{"compound": "In2Ti4CN", "space_group": "P-3m1", "system": "+3% [11-20] uniaxial strain, lateral dimensions fixed", "method": "PBEsol", "calculated E_gap [eV]": 0.00}